Computed values

| formula | symmetry | case | theory | remark | result |
|---|---|---|---|---|---|
| ordered Hf₀.₅Zr₀.₅O₂ | No. 7 | N dopant on an O site adjacent to an Al dopant on a Zr site, polar orthorhombic phase, Hf and Zr in alternate (001) planes, charge -1, spin 1/2, on the O site with 1 Hf and 2 Zr at a mean 2.11 Å, about C1 symmetry, nucleus: Zr with 6 O at 2.02 to 2.35 Å and 1 N at 2.25 Å, 2.25 Å from the atom with the most spin | r2SCAN on HSE06 geometries | the isotropic part lacks core polarization; in a test radical the isotropic part was over 25% off the all-electron value | axial hyperfine parameter b of ⁹¹Zr (defined by A∥ = a + 2b) -0.75 MHz |
| cubic elemental silicon (Si) | No. 227 | sulfur on the silicon site at the undissociated 60° dislocation, Burgers vector 1/2⟨110⟩, line along ⟨110⟩, glide plane (111), core structure: glide set, with a 5/7 ring and its core atoms paired along the line, one defect per 15.4 Å of line | DFT (r2SCAN) | not checked against measurements | (+2/+1) transition level above the bulk valence band maximum for the defect in bulk material 0.23 eV; (+1/0) transition level above the bulk valence band maximum for the defect in bulk material 0.58 eV |
| aqueous oxidation of the Si-Si bond of SiH(OSiH3)2-SiH3 (a cluster model of silicon's native oxide) by ClO⁻ | - | 3 further explicit waters, etchant at 1 mol/L, multistep oxidation | PBE0-D3(BJ)/SMD//B3LYP-D4 | this method missed its lab check | relative Gibbs energy of the pre-reactive complex (25 °C, separated reactants as zero) 37.4 kJ mol⁻¹; Gibbs energy of activation Δ‡G for TS1 measured from the isolated reactants (formation of the Si-O bond, 25 °C) 40.4 kJ mol⁻¹; relative Gibbs energy of the intermediate adduct (25 °C, separated reactants taken as zero) 23.1 kJ mol⁻¹; Gibbs energy of the second transition state relative to the separated reactants (Si-O forms, Si-Si breaks and O-Cl breaks, 25 °C) 30.4 kJ/mol; Gibbs free energy change from the separated reactants to the product complex at 25 °C -469.2 kJ mol⁻¹ |
| reaction Hf(CH3NCH2)(N(CH3)2)2(Cp)* → Hf(N(CH3)2)2(Cp)* + CH3NCH2* on Hf/N-terminated HfN(100) | - | - | optB88-vdW//rev-vdW-DF2 | this method puts whole depositions too far uphill | surface reaction energy ΔE, each adsorbate in its own cell 0.00 eV |
| orthorhombic silicon carbodiimide nitride (Si₂CN₄) | No. 41 | Ca dopant on a Si site | hybrid DFT (HSE06) | the carriers may be the host's own; a charge may not be stable | max. stable charge state q 4 e |
| bare TiN(100) | - | surface Ti atom (bonded to 5 N, and to N of the adsorbate; level with the adsorbate-free surface's top heavy atom; one of 3 alike) beside intact adsorbed Hf(NEtMe)4, coverage 0.56 per nm² | RPBE ΔSCF on r2SCAN+rVV10 geometries | its lab check passed, but had no case like this | binding energy offset of the titanium 2p3/2 photoemission peak from the substrate's own peak 0.13 eV |
| wurtzite BeO | P63mc | Ag on Be's site | DD-RSH-CAM | - | d_min(Ag–O), q = +3 1.92 Å; displacement of Ag from the lattice site in charge state +3 0.17 Å; d_min(Ag–O), q = +2 1.95 Å; displacement of Ag from the lattice site in charge state +2 0.20 Å; d_min(Ag–O), q = +1 1.94 Å; displacement of Ag from the lattice site in charge state +1 0.21 Å |
| (101) face of α-cristobalite SiO₂, hydroxylated with 4.9 single silanols per nm², then loaded with 4.9 HCl per nm² | - | one impact of a neutral 25 eV Ar atom, incident along the normal, on a line that passes 1.69 Å from H 0.7 Å above the top and 1.79 Å from O at the top, slab at 0 K, depths below the host's highest atom, negative above it | r2SCAN molecular dynamics | one trajectory, not a mean | kinetic energy of the impinging particle at a simulation time of 1.2 fs 25.01 eV; kinetic energy of the impinging particle at a simulation time of 7.1 fs 24.95 eV; kinetic energy of the impinging particle at a simulation time of 13 fs 24.81 eV; kinetic energy of the impinging particle at a simulation time of 18.9 fs 24.58 eV; kinetic energy of the impinging particle at a simulation time of 24.9 fs 24.36 eV; kinetic energy of the impinging particle at a simulation time of 30.9 fs 23.83 eV |
| MoS₂ (2H polytype, P63/mmc) containing 7.7×10²⁰ As atoms per cm³ on 2.08% of its S lattice sites | - | bulk layered crystal, periodic array of neutral dopants, at the undoped r2SCAN+rVV10 lattice, no spin-orbit coupling | TASK on r2SCAN+rVV10 geometries | not checked against measurements | energy of the conduction valley at K relative to the valley between Γ and K (undoped host) -0.072 eV; change on doping in the energy of the conduction valley at K relative to the valley between Γ and K 0.030 eV |
| H_i near the SiO₂/Si₀.₇₅Ge₀.₂₅(110) interface, Si₀.₇₅Ge₀.₂₅ coherently strained to Si | - | 9.5 Å into the Si0.75Ge0.25 from interface 2, bonded to 2 Si at charge +1, bonded to 1 Si at charge -1 | HISS | one site in one model; a metastable level in HSE06; the same calculation in HSE06 missed its lab check | defect transition level (+1/0) above E_V of Si₀.₇₅Ge₀.₂₅ 0.99 eV; defect transition level (0/-1) above E_V of Si₀.₇₅Ge₀.₂₅ 0.48 eV |
| shorted capacitor of wurtzite Al0.67Sc0.33N (0001) on Pt(111) and under Nb-ended NbN(111) | - | 8 cation planes thick, ordered alloy with zigzag chains of the rarer cation, fcc Pt and rock-salt NbN strained to fit the film, abrupt single-domain model, polarized toward the top interface, planes counted from the interface that the polarization points away from | r2SCAN+rVV10 | not checked against measurements; the top electrode is strained by up to 5.0% | out-of-plane component of the cation–anion relative polar displacement for cation layer 7 0.45 Å; out-of-plane component of the cation–anion relative polar displacement for cation layer 8 0.42 Å |
| monoclinic zirconium(IV) oxide | No. 14 | O-site vacancy adjacent to an Al dopant on a Zr site, charge 0, spin 1/2, on the O site with 3 Zr at a mean 2.09 Å, about C1 symmetry, nucleus: Zr with 6 O at 2.04 to 2.29 Å, 3.45 Å from the atom with the most spin | DD-PBE0 on HSE06 geometries | - | site spin magnetisation (Voronoi-cell integration) 0.252 electrons |
| O-doped GaAlAs₂ (P-4m2, 1.4×10²¹ cm⁻³, 6.25% of As sites substituted) | - | ordered alloy, periodic array of neutral dopants, at the undoped r2SCAN lattice, site symmetry mm2, no spin-orbit coupling | HSE06 on r2SCAN geometries | not checked against measurements; another form is close in energy, and other methods may prefer it | computed average minority-spin in-gap impurity band energy relative to the VBM 1.91 eV; computed E_min − E_V for the minority-spin impurity band in the band gap 1.29 eV; computed height of the minority-spin in-gap dopant band top above the VB edge 2.03 eV; minority-spin in-gap impurity band filling 0.0 %; O contribution to the minority-spin impurity band in the band gap 7 %; contribution from the neighbours of O to the impurity band in the band gap (minority spin) 43 % |
| water-phase oxidation of Si-H in the SiGe model cluster SiH₂(GeH₃)-H by H₂O₂ with NH₃ | - | 3 further explicit waters, etchant at 1 mol/L, its parts already together, multistep oxidation | ωB97M-V/C-PCM//B3LYP-D4 | this method missed its lab check; the change with temperature is unreliable | log10 of the reaction rate per bond in 1/s from the Eyring equation at 80 °C with the preassociated etchant complex at 1 M -5.5 |
| cation-codoped polar orthorhombic HfO₂ containing Y (6.25% of cation sites) and Ta (6.25% of cation sites) | - | (001) film at -2% biaxial strain, one quasi-random Hf28Y2Ta2O64 cell, uniform polarization reversal through the tetragonal structure | r2SCAN+rVV10 | - | mean anion displacement relative to the cations 0.595 Å; average dynamical charge per anion along the switching path -2.02 e |
| hydroxyl-terminated α-Al₂O₃(0001), 15.3 bridging OH per nm² | - | reaction O-H* + Ni(acac)2 → O-Ni(acac)* + Hacac (first ligand exchange), 1.37 nm² cell | ωB97M-V//r2SCAN+rVV10 | not checked against measurements; a structure isn't fully relaxed | adsorption energy before reaction (negative if bound) -1.79 eV |